When a neutral tellurium monovacancy (3-fold site) in ZrLaTe3 (space group C2/m) (supercell size: 30 atoms) is calculated with DFT (r2SCAN), the average DOS within approximately ±0.4 eV of the Fermi level is 0.592 states/eV per atom.
We ran hybrid DFT (HSE06) on Na substituting for Pb (site 1 of 2) in Pb3SnSe4 (space group Cmmm) (1 in 12) and found that its calculated largest energy gap near the Fermi level is 0.416 eV and its calculated electronic gap between occupied and empty levels is 0.000 eV.
When the (311) surface of L12 MnPt3 (space group Pm-3m) (7.0 Å film) is calculated with DFT (PBEsol), the average DOS within approximately ±0.2 eV of the Fermi level is 1.029 states/eV per atom, the spin polarization around the Fermi energy is 13.01 % and the highest spin moment of any atom is 4.052 μB.
When a neutral nickel antisite on the silver site in Al3AgNi2 (space group P3m1) (supercell size: 24 atoms) is calculated with DFT (r2SCAN), the mean outward displacement of first-shell atoms from the defect site is -0.057 angstrom and the maximum host-atom displacement is 0.149 angstrom.
We ran MACE-MPA-0 (machine-learned potential) on the LaLiGe2(001) surface (space group Pnma) (5.4 Å thin film) and found that its surface formation energy is 0.9 J m⁻².
We ran HISS on Hf substituting for Ta (next to 8 Nb) in Ta4Nb5 (space group P-3m1) (1 in 16) and found that its average DOS within approximately ±0.4 eV of the Fermi level is 1.131 states/eV per atom.
When Mg3S2Te (space group Cm) is calculated with mBJ, the electron effective mass is 0.32 m₀.
When the ScYN2(110) surface (space group I41/amd) (6.6 Å thin film) is calculated with DFT-LDA, the ionisation energy is 3.4 eV.
When a chlorine substitutional on tellurium (site 2 of 2) in Pd3RhTe6 (space group R3) (site fraction 1/18) is calculated with DFT (PBEsol), the substitution energy E_sub is -0.2 eV.
We ran DFT (r2SCAN) on TaHf2Mg3N6 (space group C2/m) and found that its average DOS within approximately ±0.4 eV of the Fermi level is 0.160 states/eV per atom.
When the Pb3MgS4(11-20) surface (space group R-3m) (4.0 Å thin film) is calculated with hybrid DFT (HSE06), the calculated energy gap is 3.1 eV.
When a neutral manganese monovacancy (site 4 of 4) in Mn8Ta3Ti (space group P3m1) (vs. pure elements, 36 atoms/cell) is calculated with DFT (r2SCAN) (remark: doubtful: the cell isn't fully relaxed), the defect formation energy is 2.1 eV.
We ran DFT (PBEsol) on a neutral lanthanum antisite on the zinc site in InZn2La4 (space group R-3m) (vs. pure elements, 28 atoms/cell) and found that its defect formation energy is 1.0 eV.
We ran hybrid DFT (HSE06) on a neutral phosphorus antisite on the gallium site (next to 3 As and 1 P) in Ga3PAsSb (space group P3m1) (vs. pure elements, 36 atoms/cell) (remark: doubtful: it includes the strain energy of another functional's geometry) and found that its defect formation energy is 2.9 eV.
When Ti substituting for Sc (next to 3 As, 3 Ga and 2 Sc) in Sc10Ga3As3 (space group P-62m) (10% Ti) is calculated with DFT (r2SCAN) (remark: doubtful: the average over energy may be far from the value at the Fermi level itself, and can even change the other way), the average DOS within approximately ±0.4 eV of the Fermi level is 0.705 states/eV per atom.
We ran hybrid DFT (HSE06) on YMg3Ca2 (space group P4/mmm) and found that its calculated energy gap is 0.0 eV.
When a neutral tellurium antisite on the indium site (6-fold site) in Ga2In2S3Te (space group Pm) (vs. pure elements, 32 atoms/cell) is calculated with DFT-LDA (remark: doubtful: it relaxed to a cell whose proportions differ from the given one's by over 8%), the defect formation energy is 1.7 eV.
We ran MACE-MPA-0 (machine-learned potential) on Ni3RhAl8 (space group Pm-3m) and found that its heat of formation is -0.5 eV per atom.
We ran DFT (PBEsol) on the GaRbP(010) surface (space group C2/m) (7.9 Å thin film) and found that its surface formation energy is 0.4 J m⁻².
We ran M06-2X on K3YCl6 (space group R-3) and found that its calculated largest energy gap near the Fermi level is 8.784 eV and its calculated electronic gap between occupied and empty levels is 8.784 eV.
We ran DFT (PBEsol) on RaLi2GeTeSe3 (space group Cm) and found that its electron effective mass is 0.37 m₀.
When an indium substitutional on antimony in AuSb (space group Pnma) (site fraction 1/16) is calculated with DFT-LDA, the average DOS within approximately ±0.4 eV of the Fermi level is 0.376 states/eV per atom.
When a phosphorus substitutional on carbon (site 6 of 6) in GeSi3C3Sn (space group P1) (site fraction 1/12) is calculated with DFT (r2SCAN), the substitution energy E_sub is 0.1 eV.
When a bromine substitutional on selenium (next to 4 Ca) in MgCa2BaSe4 (space group Cmcm) (site fraction 1/16) is calculated with DFT (r2SCAN), the a-axis lattice constant is 4.289 angstrom, the cell parameter along the b axis is 14.36 angstrom, the c-axis lattice parameter is 14.70 angstrom, the average distance from the dopant site to its 4 nearest neighbors is 3.057 angstrom and the volumetric strain based on volume per atom is 0.004 %.
When the CaLi2Br4(110) surface (space group C2/m) (4.0 Å thin film) is calculated with DFT (r2SCAN), the calculated minimum direct band gap is 5.000 eV.
When a platinum substitutional on silver in In6AgBa (space group P4/mmm) (site fraction 1/4) is calculated with hybrid DFT (HSE06), the average DOS within approximately ±0.4 eV of the Fermi level is 0.300 states/eV per atom.
When Al2B6P2Sb5As (space group Cm) is calculated with DFT (r2SCAN), the average bond length from As to its 4 closest atoms is 2.220 angstrom and the average bond length from Sb to its 4 closest atoms is 2.392 angstrom.
We ran DFT (PBEsol) on NiCo5Mn6 (space group Immm) and found that its average volume per atom is 11 A^3/atom.
We ran hybrid DFT (HSE06) on AlInPSb (space group Cc) and found that its calculated minimum direct band gap is 1.707 eV and its directionally averaged hole effective mass (harmonic mean) is 0.196 m₀.
We ran DFT (PBEsol) on Al2Cu5Si (space group I4/mmm) (remark: without LO-TO splitting) and found that its top zone-centre optical mode is 381 cm-1.
When a sodium substitutional on silicon in Nb3Si2 (space group P4/mbm) (site fraction 1/12) is calculated with r²SCAN+SOC, the substitution energy E_sub is 4.5 eV.
When a titanium substitutional on niobium in NiMoNb2 (space group P4/mmm) (site fraction 1/16) is calculated with SevenNet-l3i5 (machine-learned potential) (remark: doubtful: the result may have an error that comes from the set-up or the analysis), the substitution energy E_sub is -0.6 eV.